Simulation summary

Q: What does HSE give for the neutral V_Cl defect in tetragonal ZrRb2ClBr5 (I4mm) (36-atom host supercell)?
A: The calculated widest gap near the Fermi level is 3.058 eV, the net spin moment of the cell is 1 μB and the largest spin moment on one atom is 0.601 μB.

Q: What does OFR2 give for the (110) surface of Rh2ZnGe (Fm-3m) (10.6 Å film)?
A: The density of states within about 0.2 eV of the Fermi level is 0.389 states/eV per atom.

Q: What does SCAN give for Ba2CaS3 (Immm)?
A: The hole mass (harmonic mean over directions) is 0.615 m_e.

Task: estimate the PET-OMat-S (machine-learned potential) result for the neutral V_Ga defect in monoclinic Al3GaN2As2 (Pm) (32-atom simulation cell, with respect to the elemental phases).
Answer: defect formation energy 2.46 eV

Q: What does HSE give for the orthorhombic GaHg2CsSe4 (001) surface (I222) (film 13.7 angstroms in thickness)?
A: The electron affinity is 3.61 eV.

Q: What does GGA-PBEsol give for cubic Tl2PdCl6 (Fm-3m)?
A: The shear modulus (Hill average) is 9.04 GPa, the Young's modulus (Hill average) is 23.59 GPa, the elastic constant C11 is 29.03 GPa, the elastic constant C12 is 15.71 GPa and the elastic constant C44 is 11.09 GPa.

Task: estimate the EAM (force field) result for monoclinic Al2Cu3Ni (C2/m).
Answer: volume 13.4 Å³/atom

Task: estimate the DD-PBE0 result for Li2CdGeO4 (Pmn21).
Answer: calculated widest gap near the Fermi level 5.122 eV and calculated gap between filled and empty levels 5.122 eV

Task: estimate the OFR2 result for a neutral Te vacancy (site 2 of 3) in W2Mo2S5Te3 (P3m1) (48-atom cell, from the pure elements) (remark: doubtful: it includes the strain energy of another functional's geometry).
Answer: defect formation energy 1.86 eV

Q: What does PBE0-1/3 give for the Mn_Cu defect (site 1 of 2) in β-V2Cu3O8 (1-in-6 replacement) (remark: not the ground state)?
A: The calculated gap between filled and empty levels is 0.000 eV, the net spin moment of the cell is 8 μB and the largest spin moment on one atom is 3.784 μB.

Q: What does r²SCAN give for the neutral V_Sc defect (next to 2 C and 1 N) in monoclinic Sc4CN (C2/m) (36-atom host supercell)?
A: The density of states within about 0.4 eV of the Fermi level is 0.621 states/eV per atom.

Q: What does HSE give for the hexagonal ScYCSe (11-20) surface (P63mc) (film 9.0 angstroms in thickness) (remark: doubtful: this k-mesh is coarse for a metal)?
A: The ionization energy is 4.33 eV.

Q: What does optB88-vdW give for a sheet of rhombohedral AlCl3 (R-3) (3-layer slab)?
A: The mean electron mass is 1.62 m_e.

Q: What does r²SCAN give for tetragonal Ru4TaHf3 (P4/mmm)?
A: The lattice constant a is 3.210 Å and the lattice constant c is 12.84 Å.

Task: estimate the HSE06+D3(BJ) result for the Te_Se defect (next to 2 Al and 1 As) in monoclinic AlAsSe3 (C2/m) (1-in-18 replacement).
Answer: calculated widest gap near the Fermi level 1.275 eV and calculated gap between filled and empty levels 1.275 eV

Q: What does r²SCAN+D3(BJ)-ATM give for the trigonal Sn2Sc6O (0001) surface (P-3m1) (film 15.3 angstroms in thickness)?
A: The surface energy is 1.47 J/m2.

Task: estimate the r²SCAN result for the Y_La defect in tetragonal Co2LaBP (I4mm) (1-in-5 replacement).
Answer: substitution energy 0.08 eV

Task: estimate the v2-sregTM result for the (100) surface of MgLa2 (Cmcm) (3.8 Å film) (remark: doubtful).
Answer: density of states within about 0.2 eV of the Fermi level 1.670 states/eV per atom

Q: What does BEEF-vdW give for the (10-10) surface of Sc6Zr2Ag (P-62m) (7.3 Å film)?
A: The work function is 3.80 eV.

Task: estimate the PET-OMat-S (machine-learned potential) result for orthorhombic InLa2Ge (Amm2).
Answer: lowest optical phonon at the zone centre (negative if imaginary) 72.09 cm⁻¹

Task: estimate the r²SCAN result for the Sr_La defect in monoclinic LaSbP2 (Cm) (1-in-9 replacement).
Answer: lattice constant a 11.44 Å, lattice constant b 3.970 Å, lattice constant c 4.383 Å, mean distance from the doped site to its 9 nearest neighbours 3.224 Å and change in volume per atom 0.512 %

Task: estimate the GGA-PBEsol result for the tetragonal SnNbTa (100) surface (I4mm) (film 7.0 angstroms in thickness).
Answer: work function 4.07 eV

Task: estimate the r²SCAN+rVV10 result for the Ti_Cd defect in NaCl-type CdS (1-in-27 replacement) (remark: doubtful: the moment doesn't fit the electron count, so bands are partly filled on this k-mesh).
Answer: net spin moment of the cell 1.25 μB and largest spin moment on one atom 1.054 μB

Task: estimate the PET-OMat-S (machine-learned potential) result for the neutral V_Ta defect (site 3 of 3) in monoclinic Ta3HfN6 (P21/m) (40-atom simulation cell, with respect to the elemental phases).
Answer: defect formation energy 6.06 eV